Calculated properties

Within RPBE, B solute at the fcc Rh Σ3 (112)[1-10] STGB (boundary loaded with 1.41 solute atoms per nm²) (remark: the same calculation in r2SCAN missed its lab check) is found to have a segregation energy from its most stable site in bulk Rh (negative if bound) (most stable site) of -0.95 eV.